DFT results

Task: estimate the r²SCAN+rVV10 result for one Kr atom in GeS2 in the amorphous state (at the limiting aperture of a single model cell, centered 1.85 Å from the closest atom of the undeformed glass, with a nearest contact of 3.29 Å from diffusant Kr to network S) (remark: not checked against measurements; a learned potential made the glass).
Answer: ETS − E_gas for permeation (TS: highest point of the easiest path through the glass, gas: free-gas reference state) 0.67 eV, migration energy Em (deepest site to the peak of the lowest-barrier path across the glass) 0.74 eV and ZPVE contribution to the permeation energy barrier 0.01 eV

Task: estimate the r²SCAN on r²SCAN+rVV10 geometries result for one Kr atom in amorphous LaAlO3 (at one cell's bottleneck, in a ring of 5 Al and 5 O atoms, centred 1.62 Å from the nearest atom of the undisturbed glass, closest contact Kr to O 2.56 Å) (remark: not checked against measurements; a learned potential made the glass; bonds of the glass change; a lower path may be missing).
Answer: ETS − E_gas for permeation (TS: highest point of the easiest path through the glass, gas: free-gas reference state) 4.83 eV

Task: estimate the PBE0-D3(BJ) on r²SCAN+rVV10 geometries result for one He atom in Hf2Si2O5N2 in the amorphous state (at one cell's bottleneck, in a ring of 2 Hf, 6 Si, 1 N and 7 O atoms, centred 1.97 Å from the nearest atom of the undisturbed glass, closest contact He to O 2.19 Å) (remark: not checked against measurements; a learned potential made the glass).
Answer: ETS − E_gas for permeation (TS: highest point of the easiest path through the glass, gas: free-gas reference state) 0.59 eV and migration energy Em (deepest site to the peak of the lowest-barrier path across the glass) 0.62 eV

Task: estimate the r²SCAN+rVV10 result for one triplet O2 molecule in SnO2 in the amorphous state (at one cell's bottleneck, in a ring of 5 Sn and 5 O atoms, centred 1.66 Å from the nearest atom of the undisturbed glass, closest contact O to O 2.20 Å) (remark: not checked against measurements; a learned potential made the glass; bonds of the glass change; the search can miss sites where the gas takes an electron or reacts; one of the path's saddles is unconfirmed, so the barrier may be too low).
Answer: ETS − E_gas for permeation (TS: highest point of the easiest path through the glass, gas: free-gas reference state) 3.60 eV, migration energy Em (deepest site to the peak of the lowest-barrier path across the glass) 3.78 eV and ZPVE contribution to the permeation energy barrier 0.05 eV

Q: What does rev-vdW-DF2 on r²SCAN+rVV10 geometries give for one N2 molecule in Y2Si2O7 in the amorphous state (remark: not checked against measurements; a learned potential made the glass; in some cells a lower path may be missing)?
A: The overall permeation barrier along the optimal minimum-energy path (MEP) through the glass, referenced to the isolated gas species (5-cell median) is 3.24 eV and the median migration energy Em of 5 model cells (deepest site to the peak of the lowest-barrier path across the glass) is 2.63 eV.